Calculated properties

Crystal, System, Functional, Internuclear distance of the scissile Si–N bond to the leaving group [angstrom], Imaginary frequency magnitude [1/cm], Silicon–oxygen separation along the forming bond [angstrom], Forming bond–leaving group bond angle [degrees]
first transition state of the Si-N bond-breaking wet-etch reaction between aqueous H2SO4 and Si(NHSiH3)2F-NHSiH3 (SiN_x cluster model), "3 further explicit waters, etchant at 1 mol/L, its parts already together, associative path; at this point: Si-O forms and 2 H transfers", B3LYP-D4/C-PCM, 1.826, 69, 2.348, 83